DFT results

r2SCAN+rVV10 shifted to the HSE06 gap gives triclinic C$_{10}$H$_9$BrO$_2$ (space group P$\bar{1}$, #2) a n(0) of 1.92, an ε$_∞$ of 3.70, a 589 nm refractive index of 2.07, an optical birefringence (λ → ∞) of 0.721, a birefringence Δn at 589 nm of 0.973 and an energy at which direct absorption first reaches 1 per micrometre of 2.89 eV.
r2SCAN+rVV10 shifted to the HSE06 gap gives orthorhombic Sr$_3$BiP (space group Pnma, #62) a n(0) of 2.87, an ε$_∞$ of 8.24, a 589 nm refractive index of 3.74, an optical birefringence (λ → ∞) of 0.079, a birefringence Δn at 589 nm of 0.169 and an energy at which direct absorption first reaches 1 per micrometre of 1.33 eV.
r2SCAN shifted to the HSE06 gap gives trigonal FrSb(PO$_4$)$_2$ (space group P$\bar{3}$, #147) a n(0) of 1.63, an ε$_∞$ of 2.66, a 589 nm refractive index of 1.65, an optical birefringence (λ → ∞) of 0.042, a birefringence Δn at 589 nm of 0.047 and an Abbe number of 55.
r2SCAN shifted to the HSE06 gap gives tetragonal Ca$_2$CdN$_2$ (space group I4/mmm, #139) a n(0) of 2.54, an ε$_∞$ of 6.43, a 589 nm refractive index of 2.93, an optical birefringence (λ → ∞) of 0.586, a birefringence Δn at 589 nm of 0.861 and an energy at which direct absorption first reaches 1 per micrometre of 2.07 eV.
r2SCAN shifted to the HSE06 gap predicts that Ca4Zn3F14 (space group P-62m) has a n(0) of 1.50, an ε$_∞$ of 2.25, a 589 nm refractive index of 1.51, an optical birefringence (λ → ∞) of 0.003, a birefringence Δn at 589 nm of 0.003 and an Abbe number of 100.
r2SCAN shifted to the HSE06 gap + spin-orbit coupling gives Rb2YBiSe4 (space group P2/m) a n(0) of 2.65, an ε$_∞$ of 7.01, a 589 nm refractive index of 3.19, an optical birefringence (λ → ∞) of 0.256, a birefringence Δn at 589 nm of 0.608 and an energy at which direct absorption first reaches 1 per micrometre of 2.08 eV.
r2SCAN shifted to the HSE06 gap predicts that PbTaNbO6 (space group P-31c) has a n(0) of 2.18, an ε$_∞$ of 4.77, a 589 nm refractive index of 2.26, an optical birefringence (λ → ∞) of 0.055, a birefringence Δn at 589 nm of 0.053 and an Abbe number of 23.
r2SCAN+rVV10 shifted to the HSE06 gap predicts that trigonal Ag$_2$PtI$_6$ (space group P$\bar{3}$1m, #162) has a n(0) of 2.67, an ε$_∞$ of 7.11, a 589 nm refractive index of 2.65, an optical birefringence (λ → ∞) of 0.172, a birefringence Δn at 589 nm of 0.499 and an energy at which direct absorption first reaches 1 per micrometre of 1.42 eV.
r2SCAN+rVV10 shifted to the HSE06 gap predicts that tetragonal BaSiAs$_2$ (space group I$\bar{4}$2d, #122) has a n(0) of 3.15, an ε$_∞$ of 9.93, a 589 nm refractive index of 3.76, an optical birefringence (λ → ∞) of 0.377, a birefringence Δn at 589 nm of 0.461 and an energy at which direct absorption first reaches 1 per micrometre of 2.07 eV.
r2SCAN+rVV10 shifted to the HSE06 gap predicts that triclinic C$_{11}$H$_{16}$O$_5$ (space group P$\bar{1}$, #2) has a n(0) of 1.60, an ε$_∞$ of 2.55, a 589 nm refractive index of 1.61, an optical birefringence (λ → ∞) of 0.076, a birefringence Δn at 589 nm of 0.080 and an Abbe number of 65.
r2SCAN+rVV10 shifted to the HSE06 gap gives C2H4AgN5O5 (space group Cc) a n(0) of 1.73, an ε$_∞$ of 2.99, a 589 nm refractive index of 1.76, an optical birefringence (λ → ∞) of 0.140, a birefringence Δn at 589 nm of 0.148 and an Abbe number of 39.
r2SCAN shifted to the HSE06 gap gives tetragonal Np$_2$O$_2$Te (space group I4/mmm, #139) a n(0) of 2.72, an ε$_∞$ of 7.41, a 589 nm refractive index of 3.17, an optical birefringence (λ → ∞) of 0.114, a birefringence Δn at 589 nm of 0.291 and an energy at which direct absorption first reaches 1 per micrometre of 2.26 eV.
r2SCAN+rVV10 shifted to the HSE06 gap gives triclinic NbTeS$_4$ (space group P$\bar{1}$, #2) a n(0) of 3.28, an ε$_∞$ of 10.7, a 589 nm refractive index of 2.89, an optical birefringence (λ → ∞) of 1.059, a birefringence Δn at 589 nm of 0.818 and an energy at which direct absorption first reaches 1 per micrometre of 1.24 eV.
r2SCAN+rVV10 shifted to the HSE06 gap predicts that Cs2TiSe3 (space group Cmcm) has a n(0) of 2.37, an ε$_∞$ of 5.59, a 589 nm refractive index of 2.24, an optical birefringence (λ → ∞) of 0.385, a birefringence Δn at 589 nm of 0.624 and an energy at which direct absorption first reaches 1 per micrometre of 1.75 eV.
r2SCAN shifted to the HSE06 gap predicts that trigonal K$_3$AmSb$_2$O$_6$ (space group P$\bar{3}$m1, #164) has a n(0) of 1.84, an ε$_∞$ of 3.37, a 589 nm refractive index of 1.89, an optical birefringence (λ → ∞) of 0.074, a birefringence Δn at 589 nm of 0.096 and an Abbe number of 15.
r2SCAN shifted to the HSE06 gap gives La2OS2 (space group Ibam) a n(0) of 2.39, an ε$_∞$ of 5.69, a 589 nm refractive index of 2.51, an optical birefringence (λ → ∞) of 0.088, a birefringence Δn at 589 nm of 0.105 and an energy at which direct absorption first reaches 1 per micrometre of 2.96 eV.
r2SCAN shifted to the HSE06 gap gives orthorhombic GdCrS$_3$ (space group Pnma, #62) a n(0) of 3.11, an ε$_∞$ of 9.67, a 589 nm refractive index of 3.84, an optical birefringence (λ → ∞) of 0.207, a birefringence Δn at 589 nm of 0.609 and an energy at which direct absorption first reaches 1 per micrometre of 1.78 eV.
r2SCAN shifted to the HSE06 gap predicts that cubic LaGaF$_6$ (space group Fm$\bar{3}$m, #225) has a n(0) of 1.39, an ε$_∞$ of 1.92, a 589 nm refractive index of 1.39, an Abbe number of 89, an energy at which direct absorption first reaches 1 per micrometre of 9.08 eV and a theoretical absorption onset energy minus bandgap of 0.13 eV.
r2SCAN+rVV10 shifted to the HSE06 gap gives triclinic C$_{18}$H$_{15}$Cl$_3$PSb (space group P$\bar{1}$, #2) a n(0) of 1.92, an ε$_∞$ of 3.68, a 589 nm refractive index of 1.99, an optical birefringence (λ → ∞) of 0.078, a birefringence Δn at 589 nm of 0.086 and an Abbe number of 16.
r2SCAN shifted to the HSE06 gap gives monoclinic Na$_3$Pa$_2$TaN$_6$ (space group C2/m, #12) a n(0) of 2.54, an ε$_∞$ of 6.44, a 589 nm refractive index of 2.71, an optical birefringence (λ → ∞) of 0.513, a birefringence Δn at 589 nm of 0.624 and an Abbe number of 10.
r2SCAN+U+rVV10 shifted to the HSE06 gap gives trigonal InVSbF$_6$ (space group P3, #143) a n(0) of 1.80, an ε$_∞$ of 3.24, a 589 nm refractive index of 1.86, an optical birefringence (λ → ∞) of 0.076, a birefringence Δn at 589 nm of 0.096 and an Abbe number of 15.
r2SCAN+rVV10 shifted to the HSE06 gap predicts that triclinic C$_{36}$H$_{30}$I$_2$P$_2$Pd (space group P$\bar{1}$, #2) has a n(0) of 1.89, an ε$_∞$ of 3.57, a 589 nm refractive index of 1.96, an optical birefringence (λ → ∞) of 0.052, a birefringence Δn at 589 nm of 0.039 and an Abbe number of 15.
r2SCAN+rVV10 shifted to the HSE06 gap predicts that monoclinic Ba$_2$CdO$_2$Br$_2$ (space group C2/m, #12) has a n(0) of 1.90, an ε$_∞$ of 3.62, a 589 nm refractive index of 1.94, an optical birefringence (λ → ∞) of 0.020, a birefringence Δn at 589 nm of 0.022 and an Abbe number of 33.
r2SCAN shifted to the HSE06 gap predicts that PbCrPaO6 (space group P312) has a n(0) of 2.21, an ε$_∞$ of 4.87, a 589 nm refractive index of 2.28, an optical birefringence (λ → ∞) of 0.088, a birefringence Δn at 589 nm of 0.109 and an Abbe number of 20.
r2SCAN shifted to the HSE06 gap + spin-orbit coupling predicts that K2Pb3(CO3)3F2 (space group P63/mmc) has a n(0) of 1.87, an ε$_∞$ of 3.50, a 589 nm refractive index of 1.92, an optical birefringence (λ → ∞) of 0.187, a birefringence Δn at 589 nm of 0.206 and an Abbe number of 24.
r2SCAN+rVV10 shifted to the HSE06 gap gives cubic Bi$_2$ZnS$_4$ (space group Fd$\bar{3}$m, #227) a n(0) of 3.07, an ε$_∞$ of 9.42, a 589 nm refractive index of 3.51, an energy at which direct absorption first reaches 1 per micrometre of 2.24 eV, a theoretical absorption onset energy minus bandgap of 1.28 eV and an energy at which direct absorption first reaches 10 per micrometre of 2.75 eV.
r2SCAN+rVV10 shifted to the HSE06 gap gives HfS2Br2 (space group P-1) a n(0) of 2.26, an ε$_∞$ of 5.11, a 589 nm refractive index of 2.37, an optical birefringence (λ → ∞) of 0.089, a birefringence Δn at 589 nm of 0.098 and an energy at which direct absorption first reaches 1 per micrometre of 2.63 eV.
r2SCAN+rVV10 shifted to the HSE06 gap gives monoclinic Na$_2$MgUSe$_4$ (space group P2/m, #10) a n(0) of 2.28, an ε$_∞$ of 5.18, a 589 nm refractive index of 2.40, an optical birefringence (λ → ∞) of 0.184, a birefringence Δn at 589 nm of 0.283 and an energy at which direct absorption first reaches 1 per micrometre of 2.73 eV.
r2SCAN+rVV10 shifted to the HSE06 gap predicts that monoclinic K$_3$La$_2$NdTe$_6$ (space group C2/m, #12) has a n(0) of 2.46, an ε$_∞$ of 6.06, a 589 nm refractive index of 2.76, an optical birefringence (λ → ∞) of 0.165, a birefringence Δn at 589 nm of 0.283 and an energy at which direct absorption first reaches 1 per micrometre of 2.72 eV.
r2SCAN+rVV10 shifted to the HSE06 gap predicts that AgPbBrCl2 (space group P21/m) has a n(0) of 2.14, an ε$_∞$ of 4.57, a 589 nm refractive index of 2.22, an optical birefringence (λ → ∞) of 0.055, a birefringence Δn at 589 nm of 0.065 and an Abbe number of 19.
r2SCAN shifted to the HSE06 gap gives monoclinic BaGaSbO$_5$ (space group C2/c, #15) a n(0) of 1.86, an ε$_∞$ of 3.46, a 589 nm refractive index of 1.89, an optical birefringence (λ → ∞) of 0.046, a birefringence Δn at 589 nm of 0.048 and an Abbe number of 36.
r2SCAN+rVV10 shifted to the HSE06 gap gives C15H12FN3O (space group P21) a n(0) of 1.81, an ε$_∞$ of 3.28, a 589 nm refractive index of 1.87, an optical birefringence (λ → ∞) of 0.113, a birefringence Δn at 589 nm of 0.132 and an Abbe number of 18.